Calculated properties

With DFT (r2SCAN), we obtain for SrCo7Pd24 (space group Pm-3m) a formation energy per atom of -0.01 eV per atom.
With DFT (r2SCAN), we obtain for CaTa2Ir2 (space group I4/mmm) a formation energy per atom of -0.60 eV per atom.
With r²SCAN+rVV10, we obtain for Ag2CdAlTe4 (space group I-42m) (treated as non-magnetic) a formation energy per atom of -0.29 eV per atom.
With DFT (r2SCAN), we obtain for Mn3Zn5 (space group Cmmm) a formation energy per atom of -0.09 eV per atom.
Calculations on KHo2CuSe4 (space group Cmcm) with DFT (r2SCAN) yield a formation energy per atom of -1.76 eV per atom.
With hybrid DFT (HSE06), we obtain for Mg2AsN3 (space group Cmc21) a formation energy per atom of -0.54 eV per atom.
Calculations on Zr48BO23 (space group P-31m) (treated as non-magnetic) with DFT (r2SCAN) yield a formation energy per atom of -1.91 eV per atom.
With r²SCAN+rVV10, we obtain for Rb2LiPO4 (space group Cmc21) a formation energy per atom of -2.50 eV per atom.